DFT results

compound  symmetry  system  functional  result
PbSnSeTe  P4/mmm, no. 123  (001) plane strained biaxially by -1%  GGA-PBE  energy relative to the unstrained cell 2.503 meV/atom; mean in-plane stress, positive in tension -1.249 GPa
W₄Se₇S  Cm, no. 8  (001) biaxial strain, ε∥ = -3%, ε⊥ = 0  PET-OMAD-S+D3(BJ) (machine-learned potential)  energy relative to the unstrained cell 21.30 meV/atom; mean in-plane stress, positive in tension -6.831 GPa
CrGe₂Se₃  Immm, no. 71  -  GGA-PBEsol  net magnetic moment 0.7 μB per atom
platinum silicide  F4̄3m, no. 216  -  PW91  density of states within about 0.2 eV of the Fermi level 0.415 states/eV per atom; mean Fermi velocity 9.374 10⁵ m/s